{"compound": "TiSi", "space_group": "Pnma", "system": "K on Ti's site", "method": "DFT (r2SCAN)", "remark": "not checked against measurements", "dissolution energy of K with elemental bulk K and Ti as reference states [eV]": 6.22}
{"compound": "solid AgCl", "space_group": "Fm-3m", "system": "etch reaction AgCl(s) + CH3OH(g) → Ag(OCH3)(g) + HCl(g)", "method": "RPBE//r²SCAN+rVV10", "remark": "only r2SCAN+rVV10 has a lab check's verdict", "energy change of the overall reaction per etched atom [eV]": 2.47}
{"compound": "clean anatase TiO2(101) surface", "system": "F atom (bonded to Ti of the surface) of reacted ClF3 (split into ClF2 (on O) and F (on Ti)), adsorbed at an areal density of 0.86/nm²", "method": "r²SCAN ΔSCF on r²SCAN+rVV10 geometries", "remark": "not checked against measurements; other products may be lower", "F 1s chemical shift referenced to gas-phase ClF3, mean of 3 F bonded to Cl [eV]": -3.78, "initial-state contribution to the F 1s XPS shift relative to F bonded to Cl in the isolated ClF3 molecule, averaged over 3 such atoms [eV]": -1.83, "screening-induced part of the F 1s core-level shift relative to the average of 3 F atoms bonded to Cl in free ClF3 molecules [eV]": -1.95}
{"compound": "zinc-blende Si0.5Ge0.5", "space_group": "F-43m, #216", "system": "oxygen-fluorine pair (O_i–F_i), an ordered alloy, charge 0, spin 1/2, about Cs symmetry, nucleus: O with 1 Si at 1.62 Å and 1 Ge at 1.86 Å, part of the defect, 2.61 Å from the atom with the most spin", "method": "hybrid DFT (HSE06)", "remark": "this charge is never the stable one; sensitive to the k-mesh", "a_iso(¹⁷O) [MHz]": -59.1, "anisotropic part b of the ¹⁷O hyperfine interaction (A∥ = a_iso + 2b) [MHz]": -5.38, "e²qQ/h for ¹⁷O [MHz]": -5.54, "EFG asymmetry (V_xx − V_yy)/V_zz": 0.56, "Voronoi spin population of the atom [electrons]": 0.049, "atomic s spin population ρ_s (PAW sphere) [electrons]": 0.007}
{"compound": "Be", "space_group": "P6_3/mmc, #194", "system": "pure shear stress on the (0001) plane in the [1-100] direction", "method": "DFT (r2SCAN)", "energy increase ΔE relative to the unsheared crystal at 14.9% shear strain [meV/atom]": 82.1, "energy increase ΔE relative to the unsheared crystal at 15.8% shear strain [meV/atom]": 89.5, "energy increase ΔE relative to the unsheared crystal at 17.5% shear strain [meV/atom]": 102.3}
{"compound": "hydroxylated α-Al2O3(1-102), with 4.1 terminal OH and 4.1 bridging OH per nm²", "system": "reaction O-H* + TiCl4 → O-TiCl3* + HCl (first ligand exchange), simulation box cross-sectional area: 1.22 nm2", "method": "r²SCAN+rVV10", "remark": "other bonds change too", "E_HOMO − E_vac of the slab after the reaction step with any gaseous product removed [eV]": -7.26, "E_LUMO − E_vac of the slab after reaction, with any gaseous byproduct removed [eV]": -4.32, "shift in the cell's dipole toward the vacuum after the step and purge of any gaseous product, referenced to the pre-step surface [e Å]": -0.61}
{"compound": "hydroxylated monoclinic (-111) HfO2 with surface densities of 2.3 × 10¹⁴ cm⁻² terminal OH, 2.3 × 10¹⁴ cm⁻² bridging OH and 2.3 × 10¹⁴ cm⁻² H2O", "system": "N atom (in C8H25N4Sn; bonded to 2 C and Sn, and to Hf of the surface) of reacted Sn(NMe2)4 (turned into C8H25N4Sn (with H from the slab, on Hf and O)), adsorbed at an areal density of 0.76/nm²", "method": "HSE06 ΔSCF on r²SCAN+rVV10 geometries", "remark": "not checked against measurements; other products may be lower", "ΔE_B(N 1s) vs. gas-phase Sn[N(CH3)2]4 (N bonded to 2 C and Sn) [eV]": -0.40}
{"compound": "hydroxylated α-cristobalite SiO2(101) (single silanols, 4.9 OH/nm²)", "system": "reaction O-Ta(NMe2)4* + H2O + H2O → O-Ta(NMe2)3(OH)* + HNMe2 + H2O (co-reactant's ligand exchange; following O-H* + Ta(NMe2)5 → O-Ta(NMe2)4* + HNMe2; the grafted Ta is bonded to one O of the surface), simulation box cross-sectional area: 1.63 nm2", "method": "r²SCAN+rVV10", "lower limit of the transition-state imaginary vibrational frequency [cm-1]": 363}
{"compound": "Ta2O5 (amorphous)", "system": "reaction Ta-O + HBr → Ta-Br + H-O of one molecule with one Ta-O bond, transition state at one 2.01 Å bond chosen for its low TS energy, attacked Ta coordinated by 5 O, leaving O by 3 Ta at 100° and 141° to that bond", "method": "r²SCAN+rVV10", "remark": "a learned potential made the glass; the attacked bond doesn't fully break", "ν_imag (rest of the glass frozen) [cm-1]": 120, "Ta–O distance (attacked atom to leaving atom) [angstrom]": 2.11, "Ta–Br distance (attacked atom to the molecule's Br) [angstrom]": 3.03, "distance of the transferred hydrogen atom from the molecule's bromine atom [angstrom]": 1.52, "r(leaving O···transferred H) [angstrom]": 1.38}
{"compound": "germanium vacancy (V_Ge) in the vicinity of the Ge(001)-GeO2 interface", "system": "3.5 Å from interface 1 into the Ge, bonded to 4 Ge atoms", "method": "hybrid DFT (HSE06)", "remark": "one site in one model; one charge is only metastable; a nearby site is lower; a lower state of another sort isn't counted; not converged with the cell's size; this method missed its lab check", "E_t − E_v (+1/0), Ge [eV]": -0.37, "(+1/0) charge transition level below the CBM of Ge [eV]": 1.04, "thermodynamic transition level ε(+1/0) relative to the valence band maximum of amorphous GeO2 [eV]": 3.17, "(+1/0) charge transition level below the CBM of amorphous GeO2 [eV]": 2.02, "E_t − E_v (0/-1), Ge [eV]": -0.06, "(0/-1) charge transition level below the CBM of Ge [eV]": 0.73}
{"compound": "SiH4* → SiH3* + H* on Ru/Si-terminated RuSi(110) (CsCl-type) with 8.2 Cl per nm² already adsorbed", "system": "slab area 0.97 × 10⁻¹⁴ cm² per cell", "method": "rev-vdW-DF2", "remark": "this method missed its lab check on clean surfaces' barriers; the layer has a lower arrangement that the search missed; the surface itself rearranges; the layer rearranges into a higher form than its reference, and a lower one may exist; the search may have missed a lower arrangement of the layer", "ΔE_a,app (covered − clean), with gas-phase reference states [eV]": 0.88}
{"compound": "ordered Mg0.5Zn0.5Se", "space_group": "P-4m2, #115", "system": "ruthenium-on-zinc substitution (Ru_Zn), atomically ordered alloy", "method": "hybrid DFT (HSE06)", "r_min(Ru–Se), charge state q = -1 [angstrom]": 2.55, "Ru off-site displacement, q = -1 [angstrom]": 0.00}
{"compound": "EtOH adsorbed on bare monoclinic ZrO2(001)", "system": "coverage 0.93 per nm², intact", "method": "r²SCAN+rVV10", "remark": "the surface is metastable, as it has a lower form; at best metastable, as a reacted form is lower in r2SCAN+rVV10", "E_ad (negative values indicate attraction to the surface) [eV]": -1.78}
{"compound": "amorphous In-Ga-Zn oxide (In:Ga:Zn = 2:1:3)", "system": "O atom (neighbours Zn at 1.99 Å (which has 4 O), Zn at 2.04 Å (4 O), Zn at 2.06 Å (4 O), In at 2.21 Å (5 O); 3.72 Å from the defect) at interstitial H (charge -1; as H on metal; nearest metals Zn at 1.7 Å, Zn at 1.7 Å, Zn at 2.5 Å, Zn at 2.7 Å and In at 3.0 Å)", "method": "DFT (r2SCAN)", "remark": "not checked against measurements; a learned potential made the glass; usually not the lowest form at this charge; includes a lasting rearrangement of the glass; without the cell's charged background, about 0.2 eV higher per unit of positive charge; with the core hole its sign may differ", "O 1s BE shift (initial state only) vs. mean O BE of the defect-free film [eV]": 0.66, "O 1s binding energy shift in the initial-state approximation, relative to the same atom without the defect [eV]": 0.51}
{"compound": "inverse spinel SnZn2O4", "space_group": "P4_122, #91", "system": "arsenic-on-zinc substitution (As_Zn), at the 4a Wyckoff position with 6 O nearest neighbours, average distance 2.13 Å", "method": "G0W0@r²SCAN + r²SCAN relaxation energies", "remark": "an unsure finite-size correction; the host's gap may be too narrow; not converged with the cell's size; not checked against measurements", "E(+3/+1) - E_VBM [eV]": 2.45}
{"compound": "nitrogen-vacancy–fluorine complex near the interface of Si3N4-capped polar GaN", "system": "interface 1 (Si3N4 on Ga-polar GaN(0001)), 1.4 Å into the GaN", "method": "hybrid DFT (HSE06)", "remark": "one site in one model; this method missed its lab check", "(+2/0) charge transition level above the VBM of GaN [eV]": 2.62}